B1 Fe3 (Pnma, no. 62) (+1.5% uniaxial strain along [001]) was studied in PBEsol+DMFT, where its largest long-lived d-shell local moment in the paramagnetic state equals 1.278 μ_B, its largest unscreened (instantaneous) d-shell local moment equals 2.113 μ_B and its quasiparticle mass enhancement equals 2.393. CaZnGa3 (I-4m2) was studied in PBEsol, where its formation enthalpy equals -0.40 eV/atom. VCuGa2 (P4/mmm) was studied in LDA (VWN), where its calculated band gap equals 0.00 eV. Within SevenNet-0 (machine-learned potential), Sc2Pd6B (Fm-3m) is found to have a lowest ω_opt(Γ) (< 0 if imaginary) of 56.54 cm⁻¹. ordered Cd0.8Zn0.2S (I-4m2, no. 119) (-0.8% biaxial strain in the (001) plane) was studied in PBEsol, where its mean atomic volume equals 23.5 Å³/atom. Within PBEsol, C6 Ge1 Si5 (P-4m2, no. 115) is found to have a formation enthalpy of -0.16 eV/atom. Within TM, MnFe3PtCo (Pmm2) (remark: doubtful) is found to have a calculated band gap of 0.00 eV. Within PBE+U, Na2Co2O3F2 (C2) is found to have a formation enthalpy of -1.87 eV/atom. Within TASK, Co3 Pd4 Sn2 (C2/m, no. 12) is found to have a total magnetic moment per atom of 0.66 Bohr magnetons per atom. Within RS-DDH, RaCaScPO6 (F-43m) (on the lattice of RaCaScSbO6) is found to have a calculated band gap of 4.83 eV. Within LDA, Co1 Hf1 Ir1 Sc1 (F-43m, no. 216) (+2% biaxial strain in the (110) plane, other dimensions held) is found to have a DOS near EF (about ±0.2 eV) of 0.760 states/eV per atom, an average Fermi velocity of 3.695 10⁵ m/s, a near-EF spin polarization of -8.02 %, a largest local spin magnetic moment μ_spin of 0.518 μ_B, an elastic strain energy of 14.63 meV/atom and an average in-plane stress (tensile positive) of 7.512 GPa. Within N12, Cd4Mg2SeTe5 (Cm) (on the lattice of Hg4Mg2SeTe5) is found to have an average electron effective mass of 0.10 m0. W3Pb (Pm-3n) (+1% biaxial strain in the (111) plane) was studied in LDA, where its mean atomic volume equals 16.8 Å³/atom. Ag2 Li7 (P-31m, no. 162) was studied in r²SCAN, where its mean atomic volume equals 17.6 Å³/atom. Ce2 Fe3 Ge9 La1 (Fmm2, no. 42) was studied in r2SCAN+rVV10, where its DOS near EF (about ±0.4 eV) equals 1.107 states/eV per atom. Within HSE06, C1 N1 Pt4 Zr4 (C2/m, no. 12) (on the lattice of Hf4Zr4CN) is found to have a DOS near EF (about ±0.2 eV) of 0.508 states/eV per atom.